{"compound": "the gas-phase ion-pair formation e⁻ + CoHCl2 → CoHCl⁺ (rearranged) + Cl⁻ + e⁻", "method": "ωB97M-V//ωB97X-D3(BJ)", "remark": "not checked against measurements; unsure, as CCSD(T) disagrees", "0 K thermochemical threshold energy [eV]": 7.53}
{"compound": "gas-phase ion-pair formation e⁻ + GeMe3(acac) → GeMe3⁺ + acac⁻ + e⁻", "system": "acac: acetylacetonato", "method": "ωB97M-V//ωB97X-D3(BJ)", "remark": "not checked against measurements", "0 K thermochemical threshold energy [eV]": 6.88}
{"compound": "the gas-phase dissociative ionization e⁻ + POBr2 → PBr2 + O⁺ + 2 e⁻", "method": "CCSD(T)//ωB97X-D3(BJ)", "remark": "not checked against measurements", "0 K thermochemical threshold energy [eV]": 18.30}
{"compound": "CoCl⁺ + CO + 2e⁻ channel in electron ionization of gas-phase CoCl(CO)", "method": "r2SCAN-D4//ωB97X-D3(BJ)", "remark": "not checked against measurements", "0 K thermochemical threshold energy [eV]": 11.03}